double perovskite Ba2CaOsO6 (+2.25% isotropic strain within the (111) plane) was studied in DFT-PBEsol (remark: doubtful), where its minimum first-shell distance around Os equals 1.933 angstrom and its maximum distance from Os to its first-shell neighbors equals 1.933 angstrom. pyrochlore Bi2Os2O7 (+1.5% isotropic strain within the (001) plane) was studied in DFT-r2SCAN (remark: doubtful), where its minimum first-shell distance around Os equals 2.008 angstrom.